First-principles data

crystal; space group; theory; remark; formation energy from the elements [eV/atom]
CHf3In; Cmcm, no. 63; r2SCAN+SOC; doubtful: it includes the strain energy of another functional's geometry; -0.7
ordered Sn0.4Ge0.6Te; Immm, no. 71; PET-OMAD-S (machine-learned potential); -; -0.2